Formula, Symmetry, Method, Calculated band gap [eV]
intermetallic Zr₃PdAu₂Zn₃, "P6̄2m, no. 189", HSE06, 0.0